First-principles data

formula, case, method, remark, result
the reaction Rh(C2H5)F* → Rh(C2H5)* + F* on Al/Rh-terminated RhAl(110), -, RPBE//rev-vdW-DF2, -, activation barrier relative to the adsorbed reactant 0.23 eV
reaction Ru(EtCp)* → Ru* + (EtCp)* on Ru(0001), -, r²SCAN+rVV10//rev-vdW-DF2, the same calculation in rev-vdW-DF2 missed its lab check; DFT didn't follow the whole path, activation barrier relative to the adsorbed reactant 1.02 eV
cleavage of adsorbed SiH2 into adsorbed SiH and one H adatom on the Si-terminated (021) face of TiSi2 in the C49 structure (lattice constants ordered a < c < b), -, rev-vdW-DF2, this method missed its lab check, activation barrier relative to the adsorbed reactant 0.20 eV
NH(a) → H(a) + N(a) on the Mo(110) surface with a preadsorbed NH layer of areal density 7.1 nm⁻², simulation cell of 1.12 nm² in the surface plane, optB88-vdW//rev-vdW-DF2, "the same calculation in rev-vdW-DF2 missed its lab check on clean surfaces' barriers; the layer rearranges into a higher form than its reference, and a lower one may exist; the layer has a lower arrangement that the search missed; the search may have missed a lower arrangement of the layer", activation barrier relative to the adsorbed reactant 1.25 eV
reaction Mo(NH3)(Cp)* → Mo(NH3)* + (Cp)* on Mo/N-terminated β-Mo2N(001), -, RPBE//rev-vdW-DF2, DFT didn't follow the whole path, activation barrier relative to the adsorbed reactant 1.20 eV
the reaction SiClI3* → SiClI2* + I* on Ni/Si-terminated NiSi(111), -, r²SCAN+rVV10//rev-vdW-DF2, the same calculation in rev-vdW-DF2 missed its lab check; the saddle is mainly another motion than the bond's breaking, activation barrier relative to the adsorbed reactant 0.19 eV; saddle-point energy with respect to the gaseous reactant -0.63 eV
"F-transfer step from adsorbed SiHF to the Rh(211) surface, SiHF* → SiH* + F*", -, r²SCAN+rVV10//rev-vdW-DF2, the same calculation in rev-vdW-DF2 missed its lab check; the slab's lower magnetic state isn't used, activation barrier relative to the adsorbed reactant 1.30 eV
reaction Ir(EtCp)(cod)* → Ir(cyclo[C(CHCH3)CHCHCHCH])(cod)* + H* on Ir(111) precovered with 7.4 O per nm², "1.61 nm² cell, cod: 1,5-cyclooctadiene", r²SCAN+rVV10//rev-vdW-DF2, "the same calculation in rev-vdW-DF2 missed its lab check on clean surfaces' barriers; includes a transfer of charge that depends on the cell, and is probably overstated", activation barrier relative to the adsorbed reactant 1.29 eV
reaction Ta((CH3)3CN)(NH3)* → Ta((CH3)3CN)* + NH3* on N-terminated ε-TaN(10-11), -, RPBE//rev-vdW-DF2, "the barrier may be too low, as DFT didn't follow the whole path", activation barrier relative to the adsorbed reactant 0.45 eV
"H-transfer step from adsorbed NHN to the W(110) surface, NHN* → N2* + H*", -, rev-vdW-DF2, this method missed its lab check, activation barrier relative to the adsorbed reactant 1.19 eV
surface reaction CH3C(CH)N(a) → CH2C(CH)N(a) + H(a) on the Si termination of hexagonal MoSi2(10-11), -, optB88-vdW//rev-vdW-DF2, the same calculation in rev-vdW-DF2 missed its lab check, activation barrier relative to the adsorbed reactant 0.97 eV
the reaction SiH3SiH2SiH2* → SiH2SiH2* + SiH3* on Si-terminated NiSi2(111), -, optB88-vdW//rev-vdW-DF2, the same calculation in rev-vdW-DF2 missed its lab check, activation barrier relative to the adsorbed reactant 0.94 eV